DFT results

MACE-MPA-0 (machine-learned potential) predicts that Au3Cu3Sn2 (space group P-6m2) has a volume per atom of 18 Å^3/atom.

r2SCAN predicts that B1 In1 P2 (space group P-4m2) (under biaxial strain of +3% in the (001) plane) has a unit cell dimension a of 3.701 angstrom, a lattice constant c of 10.83 angstrom, a crystallographic density D_x of 4.199 g/cm3, an average distance from each atom to its closest neighbor of 2.254 angstrom, a shortest bond length from In to its first coordination sphere of 2.473 angstrom and a distance from indium to the furthest atom in its first coordination sphere of 2.501 angstrom.